DFT results

ZnCdSSe (space group Cm), +0.5% biaxial strain in the (001) plane | r²SCAN | atomic volume 24.1 Å³/atom
chromium(II) oxide (space group P42/mmc, no. 131) | SevenNet-0 (machine-learned potential) (remark: not the ground state; without LO-TO splitting) | ω_max(Γ) 498 cm^-1
Bi1 Ca3 H3 Sb2 Zn3 (space group R3, no. 146) | LAK (remark: doubtful: it includes the strain energy of another functional's geometry) | excess enthalpy over a mechanical mixture of P3m1 CaZnSbH and P3m1 CaZnBiH 0.944 meV per atom
Al1 Ba3 O1 (space group Pm-3m, no. 221) | vdW-DF-C09 (remark: without LO-TO splitting) | ω_max(Γ) 174 cm^-1